DFT results

clean Si(100)-p(2×2) buckled-dimer surface after addition of 6.8 H atoms per nm², recoil ejection of SiH from the surface, 1.18 nm² cell, 0 K, initial velocity along the outward normal given to the whole SiH unit, which is anchored by 3 Si-Si bonds and whose Si sits 1.40 Å below the top atom by RPBE on r2SCAN geometries (remark: the same calculation in r2SCAN missed its lab check on differences between elements' cohesive energies) -> neutral SiH removal energy at frozen geometry 6.42 eV
rearranged form of amorphous HfO2 with F, recoil ejection of F from the surface, kick along the outward normal to the F atom, which has 1 F-Hf bond to the surface and is outermost, 1.19 nm² cell at 0 K by HSE06 on r2SCAN geometries (remark: not checked against measurements; a learned potential made the glass) -> unrelaxed binding energy of F (cost of removal as a neutral atom, all atoms fixed) 7.12 eV
initially bare Ge(100), with buckled dimers (p(2×2)), then modified (added HF: 0.8 per nm²), recoil ejection of H from the surface, kick along the outward normal to the H atom, which has 1 H-Ge bond to the surface and lies 0.14 Å below the highest atom, 1.28 nm² cell at 0 K by HSE06 on r2SCAN geometries (remark: the same calculation in r2SCAN missed its lab check on differences between elements' cohesive energies) -> unrelaxed binding energy of H (cost of removal as a neutral atom, all atoms fixed) 3.11 eV
reconstructed, unterminated β-Si3N4(0001) slab, recoil ejection of Si from the surface, Si atom held by 3 Si-N bonds to the surface, 0.66 Å below the outermost atom, recoil direction 25° from the outward normal with random open azimuth, 1.50 nm² cell, 0 K by PBEsol on r2SCAN geometries (remark: not checked against measurements) -> unrelaxed binding energy of Si (cost of removal as a neutral atom, all atoms fixed) 13.82 eV
initially bare Ru(0001), then modified (added O: 7.9 per nm²), recoil ejection of Ru from the surface, kick along the outward normal to the Ru atom, which has 9 Ru-Ru and 2 Ru-O bonds to the surface and lies 1.16 Å below the highest atom, 0.76 nm² cell at 0 K by PBEsol on r2SCAN geometries (remark: the same calculation in r2SCAN missed its lab check on differences between elements' cohesive energies) -> unrelaxed binding energy of Ru (cost of removal as a neutral atom, all atoms fixed) 10.60 eV